DFT results

formula; case; theory; remark; net spin magnetization summed over all Ge sites [electrons]; net spin magnetization summed over all P sites [electrons]; net spin magnetization summed over all Si sites [electrons]
zinc-blende SiGe; P_Ge–V_Si complex, an ordered alloy, charge -1, spin 1, about C3v symmetry; PBEsol on HSE06 geometries; the ground state is unsure; 1.18; 0.01; 0.80